DFT-r2SCAN gives monoclinic NaYCoWO6 (space group P2_1, No. 4) a largest on-site spin moment of 2.628 μ_B.
r²SCAN+rVV10 gives triclinic NiIrCu12 (space group P-1, No. 2) an E_form of 0.03 eV per atom.
MACE-MPA-0 (machine-learned potential) gives Sr5N2Se2 (space group C2/m) (remark: without LO-TO splitting) an ω_max(Γ) of 318 1/cm.
GW (G0W0 from HSE06) predicts that orthorhombic AlB2P3 (space group Pmm2, No. 25) has a computed largest E_g near the Fermi energy of 1.372 eV and a computed highest occupied to lowest unoccupied eigenvalue gap of 1.372 eV.
DFT-HSE06 gives a (11-20)-oriented trigonal KNaCd2Sb2 surface (space group P-3m1, No. 164) (4.8 Å film) a γ_surf of 0.32 J m⁻².
SevenNet-l3i5 (machine-learned potential) gives a (101)-oriented D1a WNi4 surface (6.0 Å film) a γ_surf of 2.84 J m⁻².
DFT-HSE06 gives a (110)-oriented cubic WMnFeAl surface (space group F-43m, No. 216) (6.2 Å film) a computed band gap E_g of 0.00 eV.
DFT-PBEsol gives trigonal HfTiNbN3 (space group P3m1, No. 156) a D(E) averaged from about 0.2 eV below to about 0.2 eV above E_F of 0.378 states/eV per atom, a G_VRH of 173.8 GPa, a polycrystalline Young's modulus (Hill) of 436.3 GPa, a single-crystal elastic constant C11 of 509.3 GPa, a single-crystal elastic constant C12 of 157.1 GPa and a single-crystal elastic constant C13 of 218.5 GPa.
LAK gives tetragonal Ta3Nb3W4Mo2 (space group I4/mmm, No. 139) (remark: doubtful: it includes the strain energy of another functional's geometry) an E_form of -0.06 eV per atom.
DFT-r2SCAN predicts that a (100)-oriented orthorhombic HfPt2Cu surface (space group Pmmn, No. 59) (9.1 Å film) has a γ_surf of 1.77 J m⁻².
DFT-PBEsol gives Sb substituting for Al (next to 7 Al and 5 Mn) in gamma2-Mn5Al8 (space group R3m) (1 in 16) a substitutional energy of 0.86 eV.
DFT-r2SCAN predicts that a (10-11)-oriented rhombohedral La6Al7 surface (space group R-3m, No. 166) (5.0 Å film) has a computed band gap E_g of 0.00 eV.